DFT results

formula & space group & system & method & remark & result \\
\hline
NiRh$_{2}$ & Immm & - & r2SCAN meta-GGA & - & cell volume per atom 13 Å³ per atom \\
W$_{5}$VN$_{6}$ & P$\bar{6}$m2 & - & DFT (PBEsol) & - & density of states within about 0.4 eV of the Fermi energy 0.486 states/eV per atom; G$_{H}$ 193.0 GPa; Hill-averaged Young's modulus 498.1 GPa; elastic constant C$_{11}$ 686.3 GPa; elastic constant C$_{12}$ 197.7 GPa; elastic constant C$_{13}$ 259.5 GPa \\
ordered Zn$_{0.25}$Mg$_{0.75}$S$_{0.75}$Se$_{0.25}$ & R3m & +1.5% (11$\bar{2}$0) biaxial strain, out-of-plane dimension fixed & r2SCAN meta-GGA & - & calculated lowest direct bandgap 2.631 eV \\
ZnGa3Ge4 & Imm2 & - & PET-OMAD-S (machine-learned potential) & doubtful: it relaxed to a cell whose proportions differ from the given one's by over 8% & lowest optical-branch frequency at the BZ center (negative for an imaginary mode) 28.67 cm^-1 \\